BeNH [P4/nmm] | rev-vdW-DF2 | V/N: 7.2 Å³/atom
Sr₂Mg(BO₃)₂ [C2/m] | DFT (r2SCAN) | density ρ: 4.23 g/cm³ | energy relative to competing phases: -27 meV per atom | cohesive energy of the solid: 6.21 eV/atom
Sr3HfBi5 [P63/mcm] | a learned potential, at 300 K with vibrations, on a structure that the potential relaxed and DFT didn't | finite-temperature volume V at 300 K (MLIP, vibrations included): 31.87 Å³/atom
KY3Zn4Te2 [R-3m] | DFT (r2SCAN) | density ρ: 5.22 g/cm³ | energy relative to competing phases: 35 meV per atom | cohesive energy of the solid: 3.27 eV/atom | DOS at EF: 0.36 per eV per atom
SrHfZrSnO₆ [R3] | hybrid DFT (HSE06) | calculated band gap Eg: 4.17 eV
SrPd₂Ge₂ [I4/mmm] | isotropic Eliashberg theory in PBEsol | superconducting transition temperature from isotropic Eliashberg theory: 2.6 K [measured: superconducting temperature = 3.04 K (ThCr2Si2 type)]
wurtzite zinc sulphide [P6₃mc] | hybrid DFT (HSE06) | ΔHf: -0.97 eV/atom [measured: ZnS (phase not stated): formation enthalpy = -206 kJ/mol (298 K)]
Li2NbOCl4 [C2/m] | r2SCAN+rVV10 | calculated direct band gap: 1.14 eV